Computed values

PBEsol predicts that LiPdBa2 (#160) (on the lattice of Ba2NiLi) has a density of states within about 0.2 eV of the Fermi level of 0.952 states/eV per atom and a mean Fermi velocity of 2.689 10⁵ m/s. WC predicts that Zn6TiSc2 (#191) has a density of states within about 0.2 eV of the Fermi level of 0.726 states/eV per atom, a spin polarisation near the Fermi level of -12.09 % and a largest spin moment on one atom of 0.453 μB.